Within r2SCAN, a neutral Al-on-Ag antisite in TiCoAgAl in P4mm (32-atom cell) is found to have an average DOS within approximately ±0.4 eV of the Fermi level of 0.596 states/eV per atom, a spin polarisation of the electronic states near the Fermi level of 33.42 %, a total spin moment ms of the cell of 8.565 μB and a maximum spin magnetic moment on a single atom of 0.956 μB.
Within HSE06, a tin-for-zirconium substitution (site 3 of 3) in HfN5Zr5 in P-1, triclinic (1/15 substitution) is found to have an average DOS within approximately ±0.4 eV of the Fermi level of 0.302 states/eV per atom.